crystal  symmetry  system  method  remark  result
post-reactive complex for RuO4 + Si(NH2)3 → RuO3 + Si(O)(NH2)3 (gas phase)  -  doublet; second reactant: a molecular model of a K centre, which is a threefold Si with an unpaired electron; surface modeled: silicon nitride  PBE0-D3(BJ)//ωB97X-D3(BJ)  not checked against measurements  ΔH_298 with respect to the isolated reactants -378.5 kJ/mol
fcc Cu(111)/bcc Mo(110)/fcc Cu(111) sandwich with 2 atomic layers of Mo  -  bottom-to-top order, 10:8:10 commensurate interface supercell (surface cells per layer), max. strain 1.1%, layer-to-layer twist of close-packed rows 6°, then 6°, top electrode twinned with respect to the bottom one  DFT-r2SCAN  an idealized interface  Cu–Mo interlayer distance (Cu underneath) 2.26 Å; closest Cu–Mo contact between the molybdenum layer and the copper below it 2.63 Å
a vacancy of O at the 180° domain wall on (100) in polar orthorhombic (Pca21) HfO2  -  with the tetragonal pattern reversed and the polar layers in register, charge 0, defect at (0.25, 0.75, 0.25) of the non-polar parent's cell, 3-fold O site, one defect per 51 Å² of wall, wall moving with oxygen crossing the cation plane  r2SCAN on r2SCAN+rVV10 geometries  not checked against measurements  ΔE‡ for motion of the undefected domain wall, same area of wall 0.090 eV
t-ZrO2  -  nickel dopant on a zirconium site  DFT-HSE06  less sure for a partly filled d or f shell; the host's gap may be too narrow; this method missed its lab check  E(+4/+3) - E_VBM 1.26 eV; E_CBM - E(+4/+3) 4.48 eV; E(+3/−1) - E_VBM 1.63 eV; E_CBM - E(+3/−1) 4.11 eV; E(−1/−2) - E_VBM 1.93 eV; E_CBM - E(−1/−2) 3.81 eV
graphite (0001) substrate  -  one impact of a neutral 48 eV Ar atom, normal incidence, impact parameters 0.08 and 1.36 Å to two top-layer C atoms, slab at 0 K, depth measured from the topmost host atom, positive inward  r2SCAN molecular dynamics  one trajectory, not a mean  potential energy gained by the system at time 177.6 fs 14.00 eV; potential energy gained by the system at time 259.8 fs 15.14 eV
adsorbed SF6 on clean Pnma NiSi(010), with b the shortest cell edge  -  undissociated, 0.89 molecules/nm²  r2SCAN+rVV10  the thin slab distorts; the surface is metastable, as it has a lower form; at best metastable, as a reacted form is lower in r2SCAN+rVV10  E_def,surf 0.00 eV; adsorbate strain energy (distortion/interaction analysis) 0.00 eV; interaction term of the adsorption energy, with adsorbate and surface in their deformed geometries -0.26 eV; Ec^nl contribution to E_ads -0.20 eV
gas-phase dissociative electron attachment e⁻ + Zn(allyl)Cl → Zn(allyl) + Cl⁻  -  -  CCSD(T)//ωB97X-D3(BJ)  not checked against measurements  thermochemical reaction threshold ΔE(0 K) 1.10 eV
cubic NiAl  Pm-3m  under uniaxial compression along [111], all other stress components relaxed  DFT-PBEsol  -  true compressive stress at 0.8% compression 2.49 GPa; true compressive stress at 2% compression 6.65 GPa; true compressive stress at 4% compression 14.8 GPa; true compressive stress at 6% compression 24.5 GPa; true compressive stress at 8% compression 36.1 GPa; true compressive stress at 10% compression 49.8 GPa